Simulation summary

1. cubic gallium bismuth arsenide (Ga₂₇BiAs₂₆) (#216): DFT-PBEsol incompressibility 68 GPa
2. D022-ScAl₃: r2SCAN+rVV10 incompressibility 91 GPa; vs experimental value: ScAl3 (L1_2, Pm-3m): bulk modulus 99 GPa (298 K)
3. Ga27As26Te (F-43m): DFT-r2SCAN incompressibility 65 GPa
4. rhombohedral Br1 Cu1 O2 Sr2 (#166): DFT-r2SCAN incompressibility 53 GPa